Compound & Space group & Case & Functional & Result \\
\hline
monoclinic ordered Ta$_{0.5}$Nb$_{0.5}$VO$_{5}$ & Pm, No. 6 & - & DFT (r2SCAN) & hole mass (harmonic mean over directions) 3.839 m_e \\
hexagonal ordered Ba$_{0.5}$Sr$_{0.5}$Pt$_{5}$ & P6/mmm, No. 191 & (0001) biaxial strain, ε = +2% & DFT (PBE) & strain normal to the (0001) plane -1.544 % \\
trigonal Bi1 I3 & P$\bar{3}$1m, No. 162 & - & PBE+D3(BJ) & shear modulus (Hill average) 6.08 GPa; Young's modulus (Hill average) 15.37 GPa; elastic constant C11 24.59 GPa; elastic constant C12 7.68 GPa; elastic constant C13 4.81 GPa \\
tetragonal Co1 Mo1 Ni1 Si6 & I4mm, No. 107 & (001) biaxial strain, ε = +3% & DFT (PBE) & lattice constant a 3.751 Å; lattice constant c 18.43 Å; density 4.894 g/cm³; mean distance to the nearest neighbour 2.357 Å; shortest distance from Mo to its first shell of neighbours 2.600 Å; longest distance from Mo to its first shell of neighbours 2.647 Å \\